First-principles data

hcp Cd | RPBE | density of states within about 0.2 eV of the Fermi energy 0.357 states/eV per atom | ⟨vF⟩ 11.14 10⁵ m/s
D022 NbAl3 (1 0 0), d_slab = 7.7 Å | DFT (PBEsol) | density of states within about 0.2 eV of the Fermi energy 0.586 states/eV per atom
Ag (C2/m) | DFT (PBEsol) | density of states within about 0.2 eV of the Fermi energy 0.274 states/eV per atom | ⟨vF⟩ 13.84 10⁵ m/s
Ta3CN2 (Amm2) | DFT (PBE) | density of states within about 0.2 eV of the Fermi energy 0.222 states/eV per atom